DFT results

crystal; space group; functional; result
CaTiSb; P4/nmm, #129; r2SCAN; "electrons per atom (filled shells, Ti 3d) 3.0; band centre from the Fermi level (filled shells, Ti 3d) -1.14 eV; electrons per atom (filled shells, Sb 5s) 1.7; band centre from the Fermi level (filled shells, Sb 5s) -9.92 eV; electrons per atom (filled shells, Sb 5p) 4.5; band centre from the Fermi level (filled shells, Sb 5p) -3.13 eV"
C8H16CaO9P2; C2/c, #15; r2SCAN+rVV10; "electrons per atom (filled shells, H 1s) 0.5; band centre from the valence band top (filled shells, H 1s) -6.03 eV; electrons per atom (filled shells, C 2p) 3.0; band centre from the valence band top (filled shells, C 2p) -4.31 eV; electrons per atom (filled shells, P 3p) 1.3; band centre from the valence band top (filled shells, P 3p) -5.75 eV"
Ce2CmO6; P-3m1, #164; r2SCAN; "electrons per atom (filled shells, Cm 5f) 6.8; band centre from the Fermi level (filled shells, Cm 5f) -1.89 eV; electrons per atom (filled shells, O 2p) 4.6; band centre from the Fermi level (filled shells, O 2p) -2.36 eV"
Rb2PaU3O12; R-3m; r2SCAN; "electrons per atom (filled shells, Rb 4p) 6.0; band centre from the Fermi level (filled shells, Rb 4p) -11.71 eV; electrons per atom (filled shells, Pa 6d) 1.5; band centre from the Fermi level (filled shells, Pa 6d) -4.87 eV; electrons per atom (filled shells, Pa 5f) 1.5; band centre from the Fermi level (filled shells, Pa 5f) -3.61 eV"
C13H17N3O4; P-1, #2; r2SCAN+rVV10; "electrons per atom (filled shells, N 2p) 3.1; band centre from the valence band top (filled shells, N 2p) -6.14 eV"
BaSrBiSbO6; R3, #146; r2SCAN; "electrons per atom (filled shells, Sb 5s) 0.7; band centre from the valence band top (filled shells, Sb 5s) -8.28 eV; electrons per atom (filled shells, Sb 5p) 1.1; band centre from the valence band top (filled shells, Sb 5p) -4.93 eV; electrons per atom (filled shells, O 2p) 5.2; band centre from the valence band top (filled shells, O 2p) -2.66 eV"
Na2PbF6; P-31m; r2SCAN; "electrons per atom (filled shells, Pb 6s) 0.8; band centre from the valence band top (filled shells, Pb 6s) -5.46 eV; electrons per atom (filled shells, Pb 6p) 0.7; band centre from the valence band top (filled shells, Pb 6p) -2.29 eV; electrons per atom (filled shells, F 2p) 5.6; band centre from the valence band top (filled shells, F 2p) -0.83 eV"
NaCrHfS4; P2/m; r2SCAN; "electrons per atom (filled shells, Cr 3d) 4.7; band centre from the valence band top (filled shells, Cr 3d) -2.01 eV; electrons per atom (filled shells, Hf 5d) 2.6; electrons per atom (filled shells, S 3p) 4.7; band centre from the valence band top (filled shells, S 3p) -2.55 eV"
MgZnTeSe; R3m, #160; r2SCAN+rVV10; "electrons per atom (filled shells, Zn 3d) 10; band centre from the valence band top (filled shells, Zn 3d) -6.62 eV; electrons per atom (filled shells, Te 5s) 1.9; band centre from the valence band top (filled shells, Te 5s) -10.83 eV; electrons per atom (filled shells, Te 5p) 5.1; band centre from the valence band top (filled shells, Te 5p) -2.10 eV"
LiHgNpO5; C2/c, #15; r2SCAN; "electrons per atom (filled shells, Hg 5d) 9.7; band centre from the valence band top (filled shells, Hg 5d) -5.21 eV; electrons per atom (filled shells, Np 6d) 1.7; band centre from the valence band top (filled shells, Np 6d) -3.52 eV; electrons per atom (filled shells, Np 5f) 3.5; band centre from the valence band top (filled shells, Np 5f) -2.18 eV"
Mg5In4Al; P4/mmm; r2SCAN; "electrons per atom (filled shells, In 5s) 1.5; band centre from the Fermi level (filled shells, In 5s) -5.34 eV; electrons per atom (filled shells, In 5p) 2.7; band centre from the Fermi level (filled shells, In 5p) -3.04 eV; electrons per atom (filled shells, Al 3p) 2.8; band centre from the Fermi level (filled shells, Al 3p) -3.08 eV"
AuSnF6; P-1, #2; r2SCAN+rVV10; "electrons per atom (filled shells, F 2p) 5.6; band centre from the valence band top (filled shells, F 2p) -3.68 eV"
La2Pd2GeP; P-6m2, #187; r2SCAN; "electrons per atom (filled shells, Ge 4s) 1.4; band centre from the Fermi level (filled shells, Ge 4s) -8.37 eV; electrons per atom (filled shells, Ge 4p) 3.1; band centre from the Fermi level (filled shells, Ge 4p) -2.00 eV; electrons per atom (filled shells, P 3p) 3.8; band centre from the Fermi level (filled shells, P 3p) -2.95 eV"
BiGa2S4; P4/nnc, #126; r2SCAN; "electrons per atom (filled shells, S 3p) 4.6; band centre from the valence band top (filled shells, S 3p) -2.18 eV"
Mg5AgGa4; P4/mmm, #123; r2SCAN; "electrons per atom (filled shells, Ag 4d) 9.9; band centre from the Fermi level (filled shells, Ag 4d) -5.54 eV; electrons per atom (filled shells, Ga 4s) 1.6; band centre from the Fermi level (filled shells, Ga 4s) -5.96 eV; electrons per atom (filled shells, Ga 4p) 2.8; band centre from the Fermi level (filled shells, Ga 4p) -3.04 eV"
Sr4Bi2O9; P2_1/c, #14; r2SCAN; "electrons per atom (filled shells, Bi 6s) 1.0; band centre from the valence band top (filled shells, Bi 6s) -8.15 eV; electrons per atom (filled shells, Bi 6p) 1.1; band centre from the valence band top (filled shells, Bi 6p) -3.32 eV; electrons per atom (filled shells, O 2p) 5.1; band centre from the valence band top (filled shells, O 2p) -1.27 eV"